Calculated properties

ZnNiP4O12 (space group C2/c), at 600 K
functional: r2SCAN+U
50% thermal conductivity accumulation frequency at 100 nm grain size: 63 cm-1
90% thermal conductivity accumulation frequency at 100 nm grain size: 515 cm-1

MnP2S8 (space group P-1, no. 2)
functional: r2SCAN+rVV10 shifted to the HSE06 gap
refractive index n for 589 nm light polarised at 45° to the c axis: 2.66
index of refraction at 589 nm along a principal axis tilted 39° from b: 2.68
real part of the refractive index at 589 nm with the electric field 39° off the a axis: 3.79

Ca2NiAu (space group Amm2)
functional: DFT (r2SCAN)
magnitude of the Au quadrupole coupling constant: 225 MHz
highest nuclear quadrupole resonance frequency of gold: 121 MHz

AgIn3As2S2 (space group P-4m2, no. 115), holes
functional: HSE06 with spin–orbit coupling
thermoelectric power (TEP) at 900 K with doping of 1e+18 per cubic centimetre: 172 uV/K
thermoelectric power (TEP) at 900 K with doping of 1e+19 per cubic centimetre: 470 uV/K
thermoelectric power (TEP) at 900 K with doping of 1e+20 per cubic centimetre: 288 uV/K
thermoelectric power (TEP) at 900 K with doping of 1e+21 per cubic centimetre: 127 uV/K

karrooite (MgTi2O5) (space group Cmcm), on the r2SCAN structure
functional: G0W0 and the Bethe-Salpeter equation, for the lowest exciton, which may be dark or indirect
calculated optical band gap: 4.05 eV
expt.: band gap 3.4 eV (pseudobrookite)

Fe5CoIr6 (space group C2/m, no. 12)
functional: r2SCAN with spin–orbit coupling
magnetic anisotropy energy density: 0.54 MJ/m³
E_MAE: 0.090 meV per magnetic atom

SrAlSiH (space group P3m1, no. 156)
functional: DFT (r2SCAN)
e⁻ polaron eff. mass: 0.38 m_e
polaronic hole mass: 0.77 m_e

Ru2CrAl (space group P4/mmm)
functional: r2SCAN with spin–orbit coupling
Ru orbital magnetic moment (spin quantization axis along c): 0.026 μ_B
Cr orbital magnetic moment (spin quantization axis along c): 0.016 μ_B
μ_orb of Ru (spins ∥ a): 0.019 μ_B
μ_orb of Cr (spins ∥ a): 0.003 μ_B